First-principles data

Calculations on CaPbZrHfO₆ in R3m, rhombohedral with LAK (remark: doubtful: it includes the strain energy of another functional's geometry) yield a mixing energy relative to Pb₂ZrHfO₆ and Ca₂ZrHfO₆ in the R3m structure of 4.472 meV per atom.